a collision-limit estimate on ωB97M-V//PBE0-D3(BJ) with Lindemann falloff predicts that the gas-phase reaction CH3N(CH3)CH2C(CH3)O → CH3N(CH2)CH3 + CH3CO (remark: not checked against measurements) has a log10 of an upper bound on the rate constant in s⁻¹ at 300 °C, in 100 Pa of N2 of -7.9.
r2SCAN+rVV10 predicts that the reaction HfCl4 → HfCl3* + Cl* on bare ruthenium(10-10) (supercell area of 0.92 nm²) (remark: this method missed its lab check on barriers; r2SCAN+rVV10's magnetism here may be an artefact) has an energy barrier with respect to the adsorbed state of 0.27 eV and a transition-state energy referenced to the reactants at infinite separation of -4.08 eV.
ωB97X-D3(BJ) predicts that gaseous ScCl3(PH3)⁻ (doublet, anion of: trichloro(phosphine)scandium) has a length of the shortest bond between central Sc and ligand Cl of 2.410 Å, a maximum centre-to-ligand Sc–Cl distance of 2.439 Å, a Sc–P distance of 2.675 Å, a smallest ∠(Cl–Sc–Cl) of 113 degrees, a maximum Cl-Sc-Cl angle of 127 degrees and a Cl-Sc-P bond angle (min.) of 81 degrees.
hybrid DFT (HSE06) gives the calcium cadmium germanide CaCdGe (P-62m, no. 189) (cell and coordinates from the r²SCAN meta-GGA) (remark: its Fermi surface is small, so slight doping could change this greatly; this method found a gap on its coarse mesh, which may be false) a Sharvin conductance per unit area through the (0001) plane of 0.0222 ×10¹⁵ S/m², a Sharvin conductance per unit area through the (10-10) plane of 0.0156 ×10¹⁵ S/m², a Sharvin conductance per unit area through the (11-20) plane of 0.0155 ×10¹⁵ S/m² and a Sharvin conductance per unit area through the (10-11) plane of 0.0206 ×10¹⁵ S/m².
DD-r2SCAN gives an iridium substitutional on silicon (Ir_{Si}) in 4H-SiC (at a hexagonal (h) Si lattice site, total spin moment 1 μB in the 0 charge state and 2 μB in the -1 charge state) a mass-weighted lattice relaxation ΔQ between the 0 and -1 charge states of 0.64 amu^½ Å and a largest shift in atomic position between the relaxed 0 and -1 charge states of 0.08 Å.
DFT (r2SCAN) gives an O atom (bonded to 3 In and 1 Zn; 3.84 Å from the defect) at interstitial H (charge -1; as a hydroxyl; nearest metals In at 2.4 Å, In at 2.6 Å, In at 2.6 Å, Ga at 2.7 Å and In at 3.0 Å) in a-In–Ga–Zn–O with cation ratio In:Ga:Zn = 5:1:3 (remark: not checked against measurements; a learned potential made the glass; the structure isn't a minimum in HSE06; it may ionize in a larger cell; metals trap two of the electrons, and in HSE06 such forms are almost never as stable as charge +1; without the cell's charged background, about 0.2 eV higher per unit of positive charge; with the core hole its sign may differ) an O 1s binding energy shift without final-state effects, relative to the O average in the defect-free film of -0.08 eV and an initial-state O 1s core-level binding energy shift relative to the same atom in the defect-free structure of -0.15 eV.
LAK on r2SCAN geometries predicts that an In atom (neighbours O at 2.06, 2.10, 2.11, 2.13 and 2.20 Å; nearest metal In at 3.13 Å; 5.08 Å from the defect) at an O vacancy (charge +1; the missing O was bonded to 1 In, 1 Ga and 1 Zn; nearest metals Ga at 1.9 Å, Zn at 2.3 Å, In at 2.6 Å, Zn at 3.0 Å and In at 3.5 Å) in a-In–Ga–Zn–O with cation ratio In:Ga:Zn = 4:2:3 (remark: not checked against measurements; a learned potential made the glass; it may ionize in a larger cell; the isotropic part lacks core polarization; this form is never the stable one in HSE06) has an isotropic hyperfine parameter a for In-115 of 45.5 MHz, a ¹¹⁵In A-tensor principal value (smallest by absolute value) of 43.6 MHz, a principal value of A(¹¹⁵In) with the second-largest magnitude of 44.0 MHz and a ¹¹⁵In hyperfine interaction along the principal axis of strongest coupling of 49.0 MHz.
r2SCAN ΔSCF predicts that a selenium substitutional on nitrogen (Se_{N}) in gallium nitride GaN (charge +1, atom: N with 4 Ga at 1.91 to 1.96 Å, 3.3 Å from the defect) (remark: such values missed their lab check) has an EB(N 1s) − EB(N 1s, perfect crystal) of 0.45 eV, a N 1s initial-state CLS vs. defect-free bulk of 0.47 eV and a ΔEB(N 1s) due to final-state effects (vs. the pristine host) of -0.02 eV.